{"compound": "Hf3GaGe4Te", "space_group": "I-4m2", "method": "r²SCAN+rVV10", "volume per atom [Å³/atom]": 19}
{"compound": "NdReBr", "space_group": "R-3m", "method": "rev-vdW-DF2", "volume per atom [Å³/atom]": 28}
{"compound": "AuTaS3", "space_group": "Cmcm", "method": "r²SCAN", "bulk modulus K [GPa]": 103}
{"compound": "W2C", "space_group": "Pbcn", "method": "r²SCAN", "bulk modulus K [GPa]": 353}
{"compound": "TaS2", "space_group": "Ama2", "method": "r²SCAN+rVV10", "crystallographic density Dx [g/cm^3]": 6.67, "energy above the lowest-energy combination of other phases [meV/atom]": 10, "cohesive energy [eV atom⁻¹]": 6.03, "experimental value": "TaS2 (hexagonal, P63/mmc): density = 6.86 g/cm³; TaS2 (phase not stated): cohesive energy = 5.87 eV per atom"}
{"compound": "Ba3GeI2", "space_group": "C2/m", "method": "r²SCAN+rVV10", "computed band gap Eg [eV]": 0.3}
{"compound": "Ca6NiCu5As6(120)", "space_group": "Amm2", "system": "no spin", "method": "r²SCAN", "surface energy σ [J/m²]": 0.9}
{"compound": "Sc2CoGa", "space_group": "Amm2", "method": "r²SCAN", "remark": "the magnetic order is undecided", "magnetic moment per atom [μB/atom]": 0.2}
{"compound": "RbWF6", "space_group": "R-3", "method": "r²SCAN", "heat of formation [eV atom⁻¹]": -3.0, "experimental value": "RbWF6 (phase not stated): formation enthalpy = -2236 kJ/mol (single crystal)"}
{"compound": "Cu7Se4", "space_group": "R-3m", "method": "r²SCAN", "bulk modulus K [GPa]": 30}
{"compound": "Nd2Sc13Hf15N30", "space_group": "C2/m", "method": "r²SCAN", "modulus of rigidity [GPa]": 172, "Young's modulus of elasticity [GPa]": 416}
{"compound": "Cs2LiAlAs2", "space_group": "Cmce", "method": "r²SCAN+rVV10", "bulk modulus K [GPa]": 25}
{"compound": "Ti2Ta3Ni13Te2", "space_group": "P-4m2", "system": "(001) surface", "method": "RPBE", "remark": "on (001), nearest to Ni", "RPBE dissociative adsorption energy of H2 (adjacent fragments) [eV]": 0.34}
{"compound": "IrPt4", "space_group": "R-3m", "method": "r²SCAN", "modulus of rigidity [GPa]": 80, "Young's modulus of elasticity [GPa]": 219}
{"compound": "K2Gd4MgHf2O12", "space_group": "C2/c", "method": "r²SCAN", "bulk modulus K [GPa]": 105}
{"compound": "Sr2VO4", "space_group": "I4/mmm", "method": "r²SCAN+U", "volume per atom [Å³/atom]": 13}
{"compound": "TlAuS2", "space_group": "Imma", "method": "HSE06", "volume per atom [Å³/atom]": 23}
{"compound": "Sr32RhSn15", "space_group": "Im-3m", "method": "r²SCAN", "crystallographic density Dx [g/cm^3]": 3.85, "energy above the lowest-energy combination of other phases [meV/atom]": 35, "cohesive energy [eV atom⁻¹]": 3.01, "density of states at the Fermi level [per eV per atom]": 0.30}
{"compound": "CsNb2AsS2", "space_group": "P-6m2", "method": "r²SCAN+rVV10", "heat of formation [eV atom⁻¹]": -1.1}
{"compound": "BeGeO3", "space_group": "P63cm", "method": "r²SCAN", "magnetic moment per atom [μB/atom]": 0.0}
{"compound": "WMo2B3", "space_group": "Cmcm", "method": "r²SCAN", "crystallographic density Dx [g/cm^3]": 10.95, "energy above the lowest-energy combination of other phases [meV/atom]": 12, "cohesive energy [eV atom⁻¹]": 6.77, "density of states at the Fermi level [per eV per atom]": 0.41}
{"compound": "Li2Ca2MgSn2Te6", "space_group": "R3m", "system": "H interstitial defect (H_i)", "method": "the study of a defect (r²SCAN, against HSE06's band edges)", "defect formation energy E_f (EF at midgap, most favorable chemical potentials) [eV]": 1.53}
{"compound": "VGaAl2", "space_group": "I-4m2", "method": "r²SCAN+rVV10", "bulk modulus K [GPa]": 135}
{"compound": "RbGdIn7Ga3Te12", "space_group": "C2", "method": "r²SCAN+rVV10", "crystallographic density Dx [g/cm^3]": 5.96, "energy above the lowest-energy combination of other phases [meV/atom]": 101, "cohesive energy [eV atom⁻¹]": 3.13}
{"compound": "Sb2TeS2", "space_group": "R3m", "method": "a fit to the RPA's screening (on r²SCAN's bands)", "screening parameter μ [Å⁻¹]": 1.21}
{"compound": "Zr2VRe3(0001)", "space_group": "R-3m", "method": "r²SCAN", "electron work function [eV]": 2.8}
{"compound": "Fe3Ga2", "space_group": "I4/mmm", "method": "r²SCAN", "largest local moment [μ_B]": 2.73, "saturation magnetic polarisation Js [T]": 1.38, "modulus of the electron spin polarization P(EF) [%]": 45, "lowest energy among non-FM spin configurations, referenced to FM [meV per magnetic atom]": 18}
{"compound": "Ca4Ti3O10", "space_group": "Pbca", "method": "r²SCAN", "magnetic moment per atom [μB/atom]": 0.0}
{"compound": "Re3MnIr4", "space_group": "Pmma", "method": "r²SCAN", "largest local moment [μ_B]": 3.53, "saturation magnetic polarisation Js [T]": 0.00, "modulus of the electron spin polarization P(EF) [%]": 0.00, "lowest energy among non-FM spin configurations, referenced to FM [meV per magnetic atom]": -281}
{"compound": "Ag2Ga2Te3Se", "space_group": "C2", "method": "HSE06", "computed minimum direct band gap [eV]": 1.26}
{"compound": "HfNiGe", "space_group": "F-43m", "method": "HSE06", "computed band gap Eg [eV]": 0.7}
{"compound": "Ca2ThMoO4(AsO4)(PO4)", "space_group": "I41md", "system": "(110) surface plane", "method": "r²SCAN", "surface energy σ [J/m²]": 0.8}